DFT results

the aqueous cleavage of the B-O bond of B(OH)F-OSi(OH)3 (a cluster model of borosilicate glass) by HF with H3PO4, 3 further explicit waters, etchant at 1 mol/L, its parts already together, an alternative to the lowest path found, associative path by r²SCAN-D4/SMD//B3LYP-D4 (remark: this method missed its lab check; rough, as a constrained structure stands in for a saddle) → largest free energy barrier at 25 °C measured from the reactants or any preceding minimum 50.0 kJ/mol